Simulation summary

Task: estimate the r2SCAN+D3(BJ) result for Mo3Se6TaTe2 in Cm (-2% axial strain in the [100] direction).
Answer: longest center-to-vertex distance in the Mo coordination polyhedron 2.723 Å and avg. transverse strain ε_T 0.247 %

Q: What does LDA give for FSe2 in C2/m (remark: doubtful: the smearing may have much effect on the result)?
A: The G_H is 19.91 GPa and the E_Hill is 50.89 GPa.

Q: What does PBEsol+DMFT give for Co4NiRh in P3m1?
A: The max. long-lived d moment (PM state) is 0.847 μ_B, the instantaneous d-shell moment (maximum over sites) is 1.642 μ_B and the effective mass enhancement is 2.145.

Q: What does r²SCAN give for IrSi in Pmmn?
A: The enthalpy of formation is -0.57 eV atom⁻¹.
Experiment gives IrSi (Pnma) a formation enthalpy of -134 kJ/mol (298 K).